Q: What does DFT-r2SCAN give for Ir migration by the vacancy mechanism in NbC (Fm-3m) (on C's site, paired with a vacancy of C)?
A: The Q_Bader(Ir), lowest-energy state is -1.40 e, the Ir magnetic moment in the lowest-energy configuration is 0 Bohr magnetons, the ΔV_rel (ground state) is 13.9 Å3 and the closest Ir-Nb contact in the lowest-energy structure is 2.45 Å.

Q: What does DFT-r2SCAN give for vacancy-assisted iridium migration in tetragonal Nb4N3 (I4/mmm, #139) (substituting for Nb, as a complex with a vacant Nb site)?
A: The QTAIM (Bader) net atomic charge of Ir at the saddle point is 0.16 e, the m_Ir at the TS is 0 Bohr magnetons, the relaxation volume at the saddle point is -5.2 Å3 and the minimum Ir-N distance at the transition state is 2.09 Å.

Q: What does DFT-r2SCAN give for iridium at an interstitial site in orthorhombic ZrSi2 (Cmcm, #63)?
A: The Ir Bader charge is -2.99 e, the atomic magnetic moment of iridium is 0 Bohr magnetons, the relaxation volume is 18.1 Å3, the minimum Ir-Si distance is 2.31 Å and the minimum Ir-Zr distance is 2.95 Å.

Task: estimate the DFT-r2SCAN result for an extra Ir atom in amorphous GeSe2 (charge 0, mean over cells' lowest sites) (remark: a learned potential made the glass; the guest binds to a flaw of the glass in some cells).
Answer: net Bader charge of Ir -0.08 e and total magnetic moment 1 Bohr magnetons

Q: What does r²SCAN on r²SCAN+rVV10 geometries give for a surface Ir atom (bonded to 9 Ir, and to N of the adsorbate; 0.1 Å above the adsorbate-free surface's top heavy atom) beside the adsorbed product of the step NMe2* → MeN=CH2* + H* (earlier: NMe2 is adsorbed alone) on clean (111) surface of iridium (adsorbed at an areal density of 0.98/nm²) (remark: the product may have lower forms)?
A: The Bader effective charge of iridium in the ground state is 0.13 e and the net Bader charge of the core-ionized iridium atom, core-hole charge included is -0.03 e.

Task: estimate the DFT-r2SCAN result for amorphous Sc2O3 with one added Ir atom (charge state 0, averaged over cells) (remark: a learned potential made the glass).
Answer: Ir Bader charge, transition-state configuration of migration 0.03 e, total magnetic moment at the transition state of migration 1 Bohr magnetons, nearest-neighbour distance of Ir at the migration saddle point 2.02 Å and elastic strain energy of the glass network at the migration transition state 1.75 eV

Task: estimate the DFT-r2SCAN result for an added iridium atom in amorphous SiO2 of normal density made by bond switching (q = -1, ensemble mean over amorphous models, lowest-energy site in each) (remark: the glass is a bond-switching model).
Answer: net Bader charge of Ir -0.79 e and total magnetic moment 0.0 Bohr magnetons

Q: What does DFT-r2SCAN give for amorphous La2Si2O7 with one added Ir atom (q = -1, ensemble mean over amorphous models, lowest-energy site in each) (remark: a learned potential made the glass)?
A: The net Bader charge of Ir is -0.43 e and the total magnetic moment is 0.0 Bohr magnetons.